DFT results

According to HSE06, a Si dangling bond (backed by two O and one Si) near the interface of SiO2 on Si(111) (1.4 Å into the amorphous SiO2 from interface 1, total charge 0, reaction: Si• + H2O → Si-OH + H) (remark: one path at one site in one model; the bonds that change differ from those named; the released atom ends up bonded, not free; an end point may not be fully relaxed; only one step of a longer route, starting from an intermediate; not checked against measurements) has an ETS relative to neutral DB + H2O(g) of -0.29 eV.
At the r2SCAN level, a Ge dangling bond back-bonded to three Si atoms near the SiO2/relaxed Si0.75Ge0.25(001) interface (0.5 Å into the Si0.75Ge0.25 from interface 2, total charge 0, reaction: Ge• + H2O → Ge-OH + H) (remark: one path at one site in one model; the released atom ends up bonded, not free; not checked against measurements) shows an ETS relative to neutral DB + H2O(g) of 0.89 eV and a final-state energy relative to the isolated neutral dangling bond and gas-phase H2O of 0.22 eV.
At the r2SCAN level, a Ge dangling bond (backed by two Ge and one O) near the interface of HfO2 on Ge(001) (0.4 Å into the Ge from interface 2, the lower (001) face of Ge against HfO2, total charge 0, reaction: Ge• + H2O → Ge-OH + H) (remark: one path at one site in one model; the released atom ends up bonded, not free; may include a change elsewhere in the stack; more than one step, with one saddle converged; not checked against measurements) shows an ETS relative to neutral DB + H2O(g) of 0.72 eV.